{"compound": "intermetallic Ti2TaNbCu8", "space_group": "No. 12", "method": "HISS", "theoretical band gap [eV]": 0.0}
{"compound": "Ge5SSeTe3", "space_group": "No. 8", "system": "biaxial ε∥ = -1%, (001) plane", "method": "HISS+SOC", "theoretical band gap [eV]": 0.7}